crystal	system	theory	remark	result
a shorted capacitor of tetragonal (P4mm) PbTiO3 (001) between Pt(001) electrodes	17 cation planes thick, ending in PbO, at -2% biaxial strain, fcc Pt strained to fit the film, abrupt single-domain model	r2SCAN+rVV10	not checked against measurements	polarization perpendicular to the film for the geometry of its central layers, taken at zero electric field 106.4 μC/cm²; D (mid-film) 105.4 μC/cm²; mid-film ε_⊥ (vs. bulk clamped to the film's in-plane lattice) -0.6 %; average out-of-plane polar cation–anion displacement in the bulk 0.54 angstrom
a shorted capacitor of tetragonal (P4mm) BaTiO3 (001) between TiN(001) electrodes	16 cation planes thick, ending in TiO2 below and BaO above, rock-salt TiN strained to fit the film, abrupt single-domain model, polarized toward the top interface	r2SCAN+rVV10	not checked against measurements; the electrode is strained by up to 6.1%; carriers spilled into the film in r2SCAN+rVV10, so barriers and fields reflect a pinned band edge, not the interface	polarization perpendicular to the film for the geometry of its central layers, taken at zero electric field 29.2 μC/cm²; D (mid-film) 28.9 μC/cm²
tetragonal-phase (P4mm) PbZr0.5Ti0.5O3(001) with IrO2-terminated SrIrO3(001) top and bottom contacts shorted together	17 cation planes thick, ending in PbO, ordered alloy, cubic perovskite SrIrO3 strained to fit the film, abrupt single-domain model	r2SCAN+rVV10	not checked against measurements	polarization perpendicular to the film for the geometry of its central layers, taken at zero electric field 76.4 μC/cm²; mid-film ε_⊥ (vs. bulk clamped to the film's in-plane lattice) -0.7 %; average out-of-plane polar cation–anion displacement in the bulk 0.42 angstrom
a shorted capacitor of wurtzite ZnO (0001) between Ru(0001) electrodes	8 cation planes thick, hcp Ru strained to fit the film, abrupt single-domain model	r2SCAN+rVV10	not checked against measurements; carriers spilled into the film in r2SCAN+rVV10, so barriers and fields reflect a pinned band edge, not the interface	out-of-plane zero-field polarization of the structure at the film center, relative to the layered hexagonal phase 87.8 μC/cm²; D (mid-film) 90.4 μC/cm²
polar Pca2_1 Hf0.5Zr0.5O2(001) slab between the (110) faces of two tungsten electrodes shorted together	t = 8 cation layers, ordered alloy, bcc W strained to film, monodomain, abrupt interfaces, P = 0 for cubic fluorite, +1/6 O per outermost cation at top interface, P up (toward top)	r2SCAN+rVV10	not checked against measurements	zero-field OOP polarization of the mid-film geometry (ref. cubic fluorite) 58.2 μC/cm²; D (mid-film) 58.8 μC/cm²; mid-film ε_⊥ (vs. bulk clamped to the film's in-plane lattice) -0.2 %; average out-of-plane polar cation–anion displacement in the bulk 0.29 angstrom
polar Pca2_1 Hf0.5Zr0.5O2(111) slab between the (0001) faces of two ruthenium electrodes shorted together	6 cation planes thick, ordered alloy, hcp Ru strained to fit the film, abrupt single-domain model, polarization counted from cubic fluorite, with 1 O added for each outermost cation at its top interface, polarized away from the top interface	r2SCAN+rVV10	not checked against measurements	zero-field OOP polarization of the mid-film geometry (ref. cubic fluorite) 23.6 μC/cm²; D (mid-film) 21.7 μC/cm²; mid-film ε_⊥ (vs. bulk clamped to the film's in-plane lattice) 0.2 %; average out-of-plane polar cation–anion displacement in the bulk 0.17 angstrom
zero-bias junction of FE Hf0.5Zr0.5O2(001) (Pca2_1) with C-terminated TiC(111) on both sides	8 cation planes thick, ordered alloy, rock-salt TiC strained to fit the film, single domain, polarization counted from cubic fluorite	r2SCAN+rVV10	not checked against measurements; an electrode reconstructed; an interface reacted	zero-field OOP polarization of the mid-film geometry (ref. cubic fluorite) 59.3 μC/cm²; D (mid-film) 59.9 μC/cm²; mid-film ε_⊥ (vs. bulk clamped to the film's in-plane lattice) -0.4 %
zero-bias junction of FE Hf0.5Zr0.5O2(111) (Pca2_1) with W-terminated WN(0001) on both sides	monodomain ordered-alloy ferroelectric 6 cation layers thick, NiAs-type WN constrained to its in-plane lattice, abrupt interfaces, polarization with respect to Fm-3m fluorite	r2SCAN+rVV10	not checked against measurements	zero-field OOP polarization of the mid-film geometry (ref. cubic fluorite) 38.9 μC/cm²; D (mid-film) 40.9 μC/cm²; mid-film ε_⊥ (vs. bulk clamped to the film's in-plane lattice) -0.2 %; average out-of-plane polar cation–anion displacement in the bulk 0.17 angstrom
zero-bias junction of w-Al0.67Sc0.33N(0001) with Ti-terminated TiN(111) on both sides	8 cation planes thick, ordered alloy with zigzag chains of the rarer cation, at -2% biaxial strain, rock-salt TiN strained to fit the film, abrupt single-domain model	r2SCAN+rVV10	not checked against measurements; the electrode is strained by up to 7.5%	out-of-plane zero-field polarization of the structure at the film center, relative to the layered hexagonal phase 124.5 μC/cm²; D (mid-film) 127.8 μC/cm²; mid-film ε_⊥ (vs. bulk clamped to the film's in-plane lattice) 0.5 %
T-phase (P4mm) BaTiO3 (001) layer between two grounded Cr (001) contacts	16 cation planes thick, ending in TiO2 below and BaO above, bcc Cr strained to fit the film, single domain, polarized away from the top interface	r2SCAN+rVV10	not checked against measurements; an interface reacted; carriers spilled into the film in r2SCAN+rVV10, so barriers and fields reflect a pinned band edge, not the interface	polarization perpendicular to the film for the geometry of its central layers, taken at zero electric field 36.8 μC/cm²; D (mid-film) 37.6 μC/cm²
tetragonal-phase (P4mm) PbTiO3(001) with MoO2-terminated SrMoO3(001) top and bottom contacts shorted together	PbO-terminated film of 17 cation planes, cubic perovskite SrMoO3 electrodes coherently strained to the film, sharp interfaces, monodomain	r2SCAN+rVV10	not checked against measurements; carriers spilled into the film in r2SCAN+rVV10, so barriers and fields reflect a pinned band edge, not the interface	polarization perpendicular to the film for the geometry of its central layers, taken at zero electric field 70.3 μC/cm²
polar Pca2_1 Hf0.5Zr0.5O2(001) slab between the (110) faces of two vanadium electrodes shorted together	8 cation layers, ordered cation arrangement, mismatch taken up by straining the bcc V, abrupt interfaces, no domain walls, P = 0 taken at cubic fluorite	r2SCAN+rVV10	not checked against measurements	zero-field OOP polarization of the mid-film geometry (ref. cubic fluorite) 50.5 μC/cm²; D (mid-film) 49.1 μC/cm²; mid-film ε_⊥ (vs. bulk clamped to the film's in-plane lattice) 0.1 %; average out-of-plane polar cation–anion displacement in the bulk 0.29 angstrom
a shorted capacitor of tetragonal (P4mm) KNbO3 (001) between Au(001) electrodes	17 cation planes thick, ending in KO, fcc Au strained to fit the film, abrupt single-domain model	r2SCAN+rVV10	not checked against measurements; a band edge is near the Fermi level in r2SCAN+rVV10, so carriers may spill into the film	polarization perpendicular to the film for the geometry of its central layers, taken at zero electric field 32.1 μC/cm²; D (mid-film) 31.5 μC/cm²